Calculated properties

FeIr2Pd (space group R3m) | DFT (r2SCAN) | calculated band gap: 0.00 eV
Cu3(P2O7)2 (space group P-1, No. 2) | DFT (r2SCAN) | electron density of states mass: 5.8 m_e | effective density of conduction states at 300 K: 3.5e+20 per cm³ | distance to the next conduction band of its spin: 0.03 eV | distance to the conduction bottom of the other spin: 0.03 eV | hole mass: 6.7 m_e | hole density of states mass: 7.4 m_e
K2P2S6 (space group Immm, No. 71) | r2SCAN+rVV10 | electron effective mass: 0.76 electron masses
HgIn5Br6 (space group C2/m, No. 12) | hybrid DFT (HSE06) | calculated least direct gap: 0.66 eV | calculated band gap with spin-orbit coupling: 0.57 eV